DFT results

- surface step Ir(CH2CHCH2)3* + H* → Ir(CH2CHCH2)2* + CH3CHCH2* on the (111) face of iridium: harmonic transition-state theory on r²SCAN+rVV10//rev-vdW-DF2 (remark: the same calculation in rev-vdW-DF2 missed its lab check on barriers; only an estimate, as no saddle converged) log₁₀(k1/s⁻¹), forward step, per site with θ = 1 for each adsorbed reactant, T = 200 °C 4.4, log₁₀(k1/s⁻¹), forward step, per site with θ = 1 for each adsorbed reactant, T = 300 °C 5.9, log₁₀(k1/s⁻¹), forward step, per site with θ = 1 for each adsorbed reactant, T = 400 °C 7.0, lg(k_rev/s⁻¹) at 300 °C, site-normalised, unit coverages -19.1
- reaction Ru(acac)2(CO)* → Ru(acac)2* + CO* on Ru(0001), acac: acetylacetonate: harmonic transition-state theory on optB88-vdW//rev-vdW-DF2 (remark: the same calculation in rev-vdW-DF2 missed its lab check on barriers) log10 kf(200 °C) in s⁻¹ 9.1, log10 kf(300 °C) in s⁻¹ 9.9, log10 kf(400 °C) in s⁻¹ 10.4, lg(k_rev/s⁻¹) at 300 °C, site-normalised, unit coverages 9.8
- the reaction CH3CH2CH2CH3* → CH3CH2CH2CH2* + H* on Ni(111): harmonic transition-state theory on r²SCAN+rVV10//rev-vdW-DF2 (remark: the same calculation in rev-vdW-DF2 missed its lab check on barriers) log10 kf(200 °C) in s⁻¹ 4.3, log10 kf(300 °C) in s⁻¹ 5.6, log10 kf(400 °C) in s⁻¹ 6.6, lg(k_rev/s⁻¹) at 300 °C, site-normalised, unit coverages 6.0, log₁₀ of the surface reaction probability per collision from the gas phase at 300 °C -5.0
- the reaction hfac* → CF2C(O)CHC(CF3)O* + F* on Cu(111), hfac: hexafluoroacetylacetonate: harmonic transition-state theory on optB88-vdW//rev-vdW-DF2 (remark: the same calculation in rev-vdW-DF2 missed its lab check on barriers) log10 kf(200 °C) in s⁻¹ 3.8, log10 kf(300 °C) in s⁻¹ 5.3, log10 kf(400 °C) in s⁻¹ 6.4, lg(k_rev/s⁻¹) at 300 °C, site-normalised, unit coverages 6.3
- dissociation step *CNH → *NH + *C on the Al-terminated (110) facet of Al3Ti: harmonic transition-state theory on optB88-vdW//rev-vdW-DF2 (remark: the same calculation in rev-vdW-DF2 missed its lab check on barriers) log10 kf(200 °C) in s⁻¹ 8.6, log10 kf(300 °C) in s⁻¹ 9.4, log10 kf(400 °C) in s⁻¹ 9.9, lg(k_rev/s⁻¹) at 300 °C, site-normalised, unit coverages 0.2
- decomposition of adsorbed Al(CH3)3Cl to adsorbed Al(CH3)2Cl and adsorbed CH3 on Al/Co-terminated CoAl(110): harmonic transition-state theory on RPBE//rev-vdW-DF2 (remark: no saddle, as the path falls straight to the products; further bonds break past the saddle) log10 kf(200 °C) in s⁻¹ 3.7, log10 kf(300 °C) in s⁻¹ 4.8, log10 kf(400 °C) in s⁻¹ 5.6, lg(k_rev/s⁻¹) at 300 °C, site-normalised, unit coverages -1.7
- surface step CH3* + O* → CH2* + OH* on the (110) face of molybdenum: harmonic transition-state theory on rev-vdW-DF2 (remark: this method missed its lab check on barriers) log₁₀(k1/s⁻¹), forward step, per site with θ = 1 for each adsorbed reactant, T = 200 °C -0.5, log₁₀(k1/s⁻¹), forward step, per site with θ = 1 for each adsorbed reactant, T = 300 °C 1.8, log₁₀(k1/s⁻¹), forward step, per site with θ = 1 for each adsorbed reactant, T = 400 °C 3.5, lg(k_rev/s⁻¹) at 300 °C, site-normalised, unit coverages 8.5
- the reaction CH3CCH* → CH3CC* + H* on Al/Ir-terminated IrAl(110): harmonic transition-state theory on optB88-vdW//rev-vdW-DF2 (remark: the same calculation in rev-vdW-DF2 missed its lab check on barriers) log10 kf(200 °C) in s⁻¹ -1.1, log10 kf(300 °C) in s⁻¹ 1.6, log10 kf(400 °C) in s⁻¹ 3.6, lg(k_rev/s⁻¹) at 300 °C, site-normalised, unit coverages 4.5, log₁₀ of the surface reaction probability per collision from the gas phase at 300 °C 0.0
- reaction cyclo[CH2CH2CHCHCH]* → CpH* + H* on Al-terminated θ-CuAl2(001): harmonic transition-state theory on optB88-vdW//rev-vdW-DF2 (remark: the same calculation in rev-vdW-DF2 missed its lab check on barriers) log10 kf(200 °C) in s⁻¹ 2.8, log10 kf(300 °C) in s⁻¹ 4.6, log10 kf(400 °C) in s⁻¹ 5.9, lg(k_rev/s⁻¹) at 300 °C, site-normalised, unit coverages 6.1
- the reaction EtCpH* → (EtCp)* + H* on Ni/Si-terminated NiSi(111), EtCpH: 1-ethylcyclopentadiene: harmonic transition-state theory on r²SCAN+rVV10//rev-vdW-DF2 (remark: the same calculation in rev-vdW-DF2 missed its lab check on barriers) log10 kf(200 °C) in s⁻¹ 7.6, log10 kf(300 °C) in s⁻¹ 8.6, log10 kf(400 °C) in s⁻¹ 9.4, lg(k_rev/s⁻¹) at 300 °C, site-normalised, unit coverages 2.1, log₁₀ of the surface reaction probability per collision from the gas phase at 300 °C 0.0
- CHOH* fragmentation step giving CH* + OH* on an Rh(111) slab: harmonic transition-state theory on optB88-vdW//rev-vdW-DF2 (remark: the same calculation in rev-vdW-DF2 missed its lab check on barriers) log10 kf(200 °C) in s⁻¹ 7.3, log10 kf(300 °C) in s⁻¹ 8.2, log10 kf(400 °C) in s⁻¹ 8.9, lg(k_rev/s⁻¹) at 300 °C, site-normalised, unit coverages 2.9
- Ru–O bond cleavage in adsorbed RuO, leaving Ru* and O*, on RuAl(100) with Al termination: harmonic transition-state theory on r²SCAN+rVV10//rev-vdW-DF2 (remark: the same calculation in rev-vdW-DF2 missed its lab check on barriers; the program warned about an electronic state) log10 kf(200 °C) in s⁻¹ 7.3, log10 kf(300 °C) in s⁻¹ 8.3, log10 kf(400 °C) in s⁻¹ 9.0, lg(k_rev/s⁻¹) at 300 °C, site-normalised, unit coverages 6.0
- cleavage of chain-like *C6 into *CCCC and *C2 on the Al-terminated (110) facet of Al3Ta, chain-C6: a chain of bare carbon atoms: harmonic transition-state theory on rev-vdW-DF2 (remark: this method missed its lab check on barriers) log10 kf(200 °C) in s⁻¹ 2.0, log10 kf(300 °C) in s⁻¹ 3.8, log10 kf(400 °C) in s⁻¹ 5.0, lg(k_rev/s⁻¹) at 300 °C, site-normalised, unit coverages 7.1
- reaction TaN* → Ta* + N* on N-terminated ε-TaN(10-11): harmonic transition-state theory on optB88-vdW//rev-vdW-DF2 (remark: the same calculation in rev-vdW-DF2 missed its lab check on barriers; the barrier may be far too high, as the path may not begin at the reactant's lowest pose) log10 kf(200 °C) in s⁻¹ -4.8, log10 kf(300 °C) in s⁻¹ -1.7, log10 kf(400 °C) in s⁻¹ 0.5, lg(k_rev/s⁻¹) at 300 °C, site-normalised, unit coverages 9.4
- CH2* → CH* + H* on the Si-terminated NbSi2(10-12) surface: harmonic transition-state theory on RPBE//rev-vdW-DF2 log10 kf(200 °C) in s⁻¹ 7.8, log10 kf(300 °C) in s⁻¹ 8.7, log10 kf(400 °C) in s⁻¹ 9.4, lg(k_rev/s⁻¹) at 300 °C, site-normalised, unit coverages 7.1
- Ti(NH2)F3(ads) → Ti(NH2)F2(ads) + F(ads) on TiN(100) with mixed N/Ti termination: harmonic transition-state theory on optB88-vdW//rev-vdW-DF2 (remark: the same calculation in rev-vdW-DF2 missed its lab check on barriers) log10 kf(200 °C) in s⁻¹ -6.5, log10 kf(300 °C) in s⁻¹ -3.0, log10 kf(400 °C) in s⁻¹ -0.5, lg(k_rev/s⁻¹) at 300 °C, site-normalised, unit coverages 7.1
- transformation of surface-bound Mo(NH2)Br2 into surface-bound Mo(HBr)(NH)Br on the Mo/N-terminated (001) facet of β-phase Mo2N: harmonic transition-state theory on r²SCAN+rVV10//rev-vdW-DF2 (remark: the same calculation in rev-vdW-DF2 missed its lab check on barriers; only an estimate, as no saddle converged) log10 kf(200 °C) in s⁻¹ -10.0, log10 kf(300 °C) in s⁻¹ -5.8, log10 kf(400 °C) in s⁻¹ -2.9
- MoO2Br2(a) → MoO2Br(a) + Br(a) on the Si-terminated (112) face of the tetragonal polymorph of MoSi2: harmonic transition-state theory on optB88-vdW//rev-vdW-DF2 (remark: the same calculation in rev-vdW-DF2 missed its lab check on barriers) log10 kf(200 °C) in s⁻¹ 11.1, log10 kf(300 °C) in s⁻¹ 11.3, log10 kf(400 °C) in s⁻¹ 11.5, log₁₀ of the surface reaction probability per collision from the gas phase at 300 °C 0.0
- reaction W((CH3)3CN)2(N(CH3)2)2* → W((CH3)3CN)2(CH3NCH2)(N(CH3)2)* + H* on W(110): harmonic transition-state theory on rev-vdW-DF2 (remark: this method missed its lab check on barriers) log10 kf(200 °C) in s⁻¹ 8.3, log10 kf(300 °C) in s⁻¹ 9.1, log10 kf(400 °C) in s⁻¹ 9.7, lg(k_rev/s⁻¹) at 300 °C, site-normalised, unit coverages -1.8, log₁₀ of the surface reaction probability per collision from the gas phase at 300 °C 0.0
- the reaction W(N(CH3)2)* → W* + N(CH3)2* on Si-terminated tetragonal WSi2(112): harmonic transition-state theory on rev-vdW-DF2 (remark: this method missed its lab check on barriers; the saddle has no imaginary mode on a rigid slab; the barrier may be too low, as DFT didn't follow the whole path) log10 kf(200 °C) in s⁻¹ -2.0, log10 kf(300 °C) in s⁻¹ 0.3, log10 kf(400 °C) in s⁻¹ 1.9, lg(k_rev/s⁻¹) at 300 °C, site-normalised, unit coverages 6.2
- the reaction Si2H6* → 2 SiH3* on Si/Ti-terminated C54-TiSi2(131) (axes a < b < c): harmonic transition-state theory on r²SCAN+rVV10//rev-vdW-DF2 (remark: the same calculation in rev-vdW-DF2 missed its lab check on barriers) log10 kf(200 °C) in s⁻¹ 5.0, log10 kf(300 °C) in s⁻¹ 6.3, log10 kf(400 °C) in s⁻¹ 7.2, lg(k_rev/s⁻¹) at 300 °C, site-normalised, unit coverages -5.9, log₁₀ of the surface reaction probability per collision from the gas phase at 300 °C 0.0
- C2H2(ads) → 2 CH(ads) on NiSi2(111) with Si termination: harmonic transition-state theory on r²SCAN+rVV10//rev-vdW-DF2 (remark: the same calculation in rev-vdW-DF2 missed its lab check on barriers; a much lower path may exist) log10 kf(200 °C) in s⁻¹ -11.0, log10 kf(300 °C) in s⁻¹ -6.8, log10 kf(400 °C) in s⁻¹ -3.7, lg(k_rev/s⁻¹) at 300 °C, site-normalised, unit coverages 5.4, log₁₀ of the surface reaction probability per collision from the gas phase at 300 °C -6.0
- AlClI2(ads) → AlI2(ads) + Cl(ads) on Al3Sc(111) with mixed Al/Sc termination: harmonic transition-state theory on rev-vdW-DF2 (remark: this method missed its lab check on barriers) log10 kf(200 °C) in s⁻¹ 9.5, log10 kf(300 °C) in s⁻¹ 10.1, log10 kf(400 °C) in s⁻¹ 10.5, lg(k_rev/s⁻¹) at 300 °C, site-normalised, unit coverages 10.0, log₁₀ of the surface reaction probability per collision from the gas phase at 300 °C 0.0
- CH3CH(ads) → CH3C(ads) + H(ads) on RhAl(110) with mixed Al/Rh termination: harmonic transition-state theory on optB88-vdW//rev-vdW-DF2 (remark: the same calculation in rev-vdW-DF2 missed its lab check on barriers) log10 kf(200 °C) in s⁻¹ 8.3, log10 kf(300 °C) in s⁻¹ 9.1, log10 kf(400 °C) in s⁻¹ 9.8, lg(k_rev/s⁻¹) at 300 °C, site-normalised, unit coverages 6.3
- SiFI3* → SiI3* + F* on the Si-terminated CoSi2(111) surface: harmonic transition-state theory on optB88-vdW//rev-vdW-DF2 (remark: the same calculation in rev-vdW-DF2 missed its lab check on barriers; a lower path, on which other bonds change too, may exist; only an estimate, as no saddle converged; further bonds break past the saddle) log10 kf(200 °C) in s⁻¹ -0.8, log10 kf(300 °C) in s⁻¹ 1.6, log10 kf(400 °C) in s⁻¹ 3.2, lg(k_rev/s⁻¹) at 300 °C, site-normalised, unit coverages -4.3, log₁₀ of the surface reaction probability per collision from the gas phase at 300 °C -9.3